DFT-PBEsol predicts that CdZn4Se4Te (R3m) has a C44 of 19.33 GPa, a ν_H of 0.324, a polycrystalline P-wave velocity of 3.978 km s⁻¹, a v_t (polycrystal) of 2.030 km s⁻¹ and a Debye temperature (elastic) of 233.2 K.
DFT-PBEsol predicts that magnesium scandium selenide (MgSc2Se4) (P-42m) has a C44 of 12.33 GPa, a ν_H of 0.350, a polycrystalline P-wave velocity of 3.259 km s⁻¹, a v_t (polycrystal) of 1.563 km s⁻¹ and a Debye temperature (elastic) of 171.7 K.
PET-OMat-S (machine-learned potential) gives MnFe2Ni (I4/mmm) a C44 of 120.2 GPa, a ν_H of 0.276, a polycrystalline P-wave velocity of 5.730 km s⁻¹, a v_t (polycrystal) of 3.190 km s⁻¹ and a Debye temperature (elastic) of 470.9 K.
SevenNet-l3i5 (machine-learned potential) gives BaMnRuP2 (I-4m2) a C44 of 32.59 GPa, a ν_H of 0.293, a polycrystalline P-wave velocity of 4.584 km s⁻¹, a v_t (polycrystal) of 2.479 km s⁻¹ and a Debye temperature (elastic) of 305.9 K.
MACE-MPA-0 (machine-learned potential) gives Y3MnAl3Ge2 (P-62m) a C44 of 69.37 GPa, a maximum phonon frequency at Γ (simulation cell) of 269.8 cm^-1, a ν_H of 0.217, a polycrystalline P-wave velocity of 5.277 km s⁻¹, a v_t (polycrystal) of 3.171 km s⁻¹ and a Debye temperature (elastic) of 385.2 K.
PET-OMat-S (machine-learned potential) predicts that NaAcPb2S4 (I4/mmm) has a C44 of 17.25 GPa, a ν_H of 0.273, a polycrystalline P-wave velocity of 3.679 km s⁻¹, a v_t (polycrystal) of 2.057 km s⁻¹ and a Debye temperature (elastic) of 226.7 K.
PET-MAD-S 1.6 (machine-learned potential) gives Rb2CdF2Cl2 (I4/mmm) a C44 of 9.77 GPa, a ν_H of 0.274, a polycrystalline P-wave velocity of 3.582 km s⁻¹, a v_t (polycrystal) of 2.000 km s⁻¹ and a Debye temperature (elastic) of 230.7 K.
PET-OMat-S (machine-learned potential) predicts that AgHg2AlSe4 (I-42m) has a C44 of 22.44 GPa, a ν_H of 0.345, a polycrystalline P-wave velocity of 3.251 km s⁻¹, a v_t (polycrystal) of 1.583 km s⁻¹ and a Debye temperature (elastic) of 174.4 K.